Co$_{3}$Pd$_{5}$ intermetallic [P4/mmm], (001) in-plane biaxial strain of -3% by DFT-LDA → density of states within about 0.2 eV of the Fermi energy 0.943 states/eV per atom, spin polarization P close to the Fermi level -62.03 %, maximum local spin moment 1.891 μB, magnetocrystalline anisotropy energy (MAE, easy axis positive) -0.010 meV atom⁻¹, magnetocrystalline anisotropy energy density (positive for an easy axis) -0.134 MJ/m³, element-resolved orbital moment for the most magnetic element 0.088 μB
Au$_{2}$O (gold oxide) [Imma] by DFT (r2SCAN) → atomic volume 17.5 Å3/atom
TiTa4Re5 [P4/mmm] by hybrid DFT (HSE06) → incompressibility 292 GPa
BeCuGaTe$_{3}$ (beryllium copper gallium telluride) [Cc] by MS1 (remark: doubtful: it includes the strain energy of another functional's geometry) → formation energy from the elements -0.32 eV atom⁻¹
ZrNbAg12Sb2 [I4/mmm] by DFT (PBEsol) (remark: without LO-TO splitting) → highest optical phonon frequency at Γ 177 cm^-1
Ba$_{2}$TlNbO$_{6}$ (barium thallium niobium oxide) [R$\bar{3}$] by DFT (r2SCAN) → structural energy difference relative to the I4/m form 0.18 meV atom⁻¹
Hf$_{2}$Zr$_{2}$C$_{2}$SeS [P$\bar{6}$m2], P$\bar{6}$m2 ordering, 32% unlike pairs by DFT (r2SCAN) → atomic volume 15.7 Å3/atom
Ca$_{2}$In intermetallic [Pnma], (001) in-plane biaxial strain of +1% by DFT (r2SCAN) → density of states within about 0.4 eV of the Fermi energy 0.733 states/eV per atom, total energy per atom referenced to zero strain 1.043 meV atom⁻¹, direction-averaged in-plane stress σ$_{ip}$ (positive for tension) 0.596 GPa
Ni9In2GaN3 [P-3m1] by LAK → density of states within about 0.4 eV of the Fermi energy 0.372 states/eV per atom
corundum-type V2O3 [R-3c], at 9 GPa by DFT (r2SCAN) → density of states within about 0.2 eV of the Fermi energy 0.542 states/eV per atom, spin polarization P close to the Fermi level 100 %, maximum local spin moment 1.897 μB; vs experiment: V2O3 (R-3c) at ambient pressure: ordered moment = 1.2 μB (for V)
Ag$_{2}$CdSnSTe$_{3}$ [Cm], Cm ordering, 67% unlike pairs by evGW0@r2SCAN → theoretical E$_{g}$ 0.35 eV
C$_{9}$H$_{8}$ClNO$_{3}$ [P$\bar{1}$], at 3 gigapascals by DD-RSH-CAM → theoretical lowest direct band-gap energy E$_{dir}$ 5.871 eV
Bi$_{2}$Sb$_{4}$O$_{8}$BrCl [I4/mmm] by DFT (PBEsol) → second-order elastic constant C$_{13}$ 36.61 GPa, second-order elastic constant C$_{33}$ 91.20 GPa, second-order elastic constant C$_{44}$ 25.71 GPa, Poisson's ratio (Voigt–Reuss–Hill average) 0.282, longitudinal sound speed in the polycrystalline material 4.208 km/s, v$_{t}$ (polycrystal) 2.318 km/s
C$_{6}$H$_{5}$NS$_{3}$ [P2$_{1}$/m], at 1 gigapascals by r2SCAN+D3(BJ) → effective mass of electrons 1.60 m_0
CaRhO$_{6}$Br [P312], (0001) in-plane biaxial strain of -1.2% by DFT (PBEsol) (remark: doubtful: two programs disagree under PBEsol) → theoretical E$_{g}$ 0.46 eV
Pt3Pd2Cu [P-3m1] by DFT (PBEsol) (remark: without LO-TO splitting) → highest optical phonon frequency at Γ 247 cm^-1
CaYLi$_{2}$In$_{2}$ intermetallic [P$\bar{3}$m1] by PET-OMat-S (machine-learned potential) → atomic volume 25.5 Å3/atom
TiNiAl$_{4}$ intermetallic [P2/c] by r2SCAN+rVV10 (remark: doubtful: it includes the strain energy of another functional's geometry) → energy difference ΔE with respect to the F222 ordered configuration -88.80 meV atom⁻¹
C$_{2}$N$_{2}$S$_{3}$ [Pnma], at 2 gigapascals by evGW0@r2SCAN → theoretical lowest direct band-gap energy E$_{dir}$ 5.168 eV
AgZn$_{5}$ intermetallic [Cmmm] by hybrid DFT (HSE06) → atomic volume 15.3 Å3/atom
GaAl$_{4}$N$_{5}$ (gallium aluminum nitride) [I4/m] by mTASK → effective mass of electrons 0.56 m_0
PdAu$_{5}$Ag$_{4}$ intermetallic [Cmmm] by DFT (r2SCAN) → average distance from each atom to its closest neighbor 2.870 Å, lattice parameter a 4.076 Å, lattice parameter b 20.55 Å, c-axis length 4.082 Å, average distance from the Ag site to its 12 nearest neighbors 2.884 Å
V4Pd5Pt3 [C2] by SOGGA → density of states within about 0.4 eV of the Fermi energy 0.766 states/eV per atom
Au2AlGaO4 [R-3m] by DFT (r2SCAN) → formation energy from the elements -1.70 eV atom⁻¹